Calculated properties

BaCs4Cl6 (R-3c, rhombohedral) by r2SCAN+rVV10 => theoretical density 3.45 g/cm3, E_hull (compound itself excluded from the hull) 48 meV per atom, cohesive energy per atom 3.68 eV per atom
beta-BeLi2SiO4 by r2SCAN meta-GGA => electronic part of the relative permittivity at the r²SCAN level 2.67